First-principles data

| crystal | space group | case | theory | remark | ¹³C Fermi contact term a [MHz] | anisotropic ¹³C HFC A_aniso (A∥ = A_iso + 2A_aniso) [MHz] |
|---|---|---|---|---|---|---|
| C | #227 | substitutional S complexed with substitutional S, charge -1, spin 1/2, about Cs symmetry, nucleus: C with 4 C at 1.48 to 1.56 Å, 2.43 Å from the atom with the most spin, mean of 2 alike | r2SCAN on HSE06 geometries | in a test radical the isotropic part was over 25% off the all-electron value | 36.1 | 1.77 |